crystal; space group; system; observed; functional; remark; surface formation energy [J m-2]
α-Fe2O3; R-3c; (11-20) surface, 4.7 Å film; Fe2O3 (R-3c): mean surface energy = 1.35 J/m² (300 K); HSEsol; doubtful: it includes the strain energy of another functional's geometry; 2.1